First-principles data

crystal, symmetry, system, method, result
Hf3GeO8, #215, "(111) in-plane biaxial strain of +2%, no out-of-plane cell relaxation", GGA-PBE, mean distance to the nearest neighbour 1.988 Å; shortest distance from Hf to its first shell of neighbours 2.105 Å; longest distance from Hf to its first shell of neighbours 2.402 Å
Ni3Pt2Fe3, #47, [100]–[010] shear strain: +3%, GGA-PBE, mean distance to the nearest neighbour 2.577 Å; shortest distance from Fe to its first shell of neighbours 2.577 Å; longest distance from Fe to its first shell of neighbours 2.656 Å
La4N3F3, #10, "(001) in-plane biaxial strain of -4.5%, no out-of-plane cell relaxation", GGA-PBE, mean distance to the nearest neighbour 2.392 Å; shortest distance from La to its first shell of neighbours 2.251 Å; longest distance from La to its first shell of neighbours 2.768 Å
Mo4SSeTe6, #156, "(10-10) in-plane biaxial strain of +3%, no out-of-plane cell relaxation", rev-vdW-DF2, mean distance to the nearest neighbour 2.653 Å; shortest distance from Mo to its first shell of neighbours 2.467 Å; longest distance from Mo to its first shell of neighbours 2.753 Å
Zn2Ag2LaNa, #8, "under uniaxial strain of +1.6% in the [010] direction, other dimensions fixed", GGA-PBEsol, mean distance to the nearest neighbour 2.776 Å; shortest distance from La to its first shell of neighbours 3.086 Å; longest distance from La to its first shell of neighbours 3.810 Å
GaAlIn3Y3N8, #8, "under uniaxial strain of +2.4% in the [001] direction, other dimensions fixed", DFT-LDA, mean distance to the nearest neighbour 2.221 Å; shortest distance from Al to its first shell of neighbours 2.005 Å; longest distance from Al to its first shell of neighbours 2.618 Å
B2 MgAu, -, "under uniaxial strain of +3.6% in the [001] direction, other dimensions fixed", GGA-PBE, mean distance to the nearest neighbour 2.895 Å; shortest distance from Au to its first shell of neighbours 2.895 Å; longest distance from Au to its first shell of neighbours 2.895 Å
Sb3AsS3, #160, using the Tl3AsS3 cell parameters, GGA-PBEsol, mean distance to the nearest neighbour 2.349 Å; mean distance from the Sb site to its 3 nearest neighbours 2.748 Å
ordered NbAs0.25P0.75, #5, "(001) in-plane biaxial strain of +2.4%, no out-of-plane cell relaxation", r2SCAN meta-GGA, mean distance to the nearest neighbour 2.568 Å; shortest distance from Nb to its first shell of neighbours 2.554 Å; longest distance from Nb to its first shell of neighbours 2.643 Å
Ru2SrBaO6, #225, "(111) in-plane biaxial strain of -1.5%, no out-of-plane cell relaxation", GGA-PBEsol, mean distance to the nearest neighbour 2.114 Å; shortest distance from O to its first shell of neighbours 1.955 Å; longest distance from O to its first shell of neighbours 1.955 Å
NiPt3GeSi3, #6, "under uniaxial strain of +3% in the [001] direction, other dimensions fixed", r2SCAN meta-GGA, mean distance to the nearest neighbour 2.419 Å; shortest distance from Ge to its first shell of neighbours 2.450 Å; longest distance from Ge to its first shell of neighbours 2.711 Å
VTiP2S6, -, "2D slab, under an in-plane biaxial strain of +0.8%", DFT-LDA, mean distance to the nearest neighbour 2.130 Å; height between the outermost atoms 3.088 Å; shortest distance from V to its first shell of neighbours 2.413 Å; longest distance from V to its first shell of neighbours 2.413 Å